DFT results

Task: estimate the PBEsol on HSE06 geometries result for W on Hf's site next to Zr on Hf's site in monoclinic HfO2 (P21/c) (charge +1, spin 1/2, about C1 symmetry, nucleus: Hf with 7 O at 2.03 to 2.24 Å, 3.3 Å from the atom with the most spin).
Answer: net spin on the atom (in its Voronoi cell) 0.002 electrons